Calculated properties

the reaction CHC(O)O* → CO2* + CH* on Pt(111) / RPBE//rev-vdW-DF2 / activation barrier from the adsorbed reactant 0.73 eV